Compound; Case; Functional; Remark; Fermi contact term of the ¹¹⁹Sn hyperfine interaction [MHz]; A_dip(¹¹⁹Sn) (A∥ = A_iso + 2A_dip) [MHz]
cassiterite (tin dioxide); Cr substituting for Sn (Cr_Sn), charge +1, spin 1/2, about D2h symmetry, nucleus: Sn with 6 O at 2.06 to 2.09 Å, 5.87 Å from the atom with the most spin, mean of 4 alike; PBEsol on HSE06 geometries; "the ground state is unsure; the isotropic part lacks core polarization"; -31.7; -0.60